Simulation summary

| Formula | Method | Ge-F distance (new bond in the second product) [Å] | Ge-F Mayer bond order (new bond in the second product) | Hirshfeld charge on the Ge in the second product [e] |
|---|---|---|---|---|
| gas-phase ligand-exchange reaction PtF6 + GeH4 → PtHF5 + GeH3F | ωB97X-D3(BJ) | 1.75 | 0.92 | 0.41 |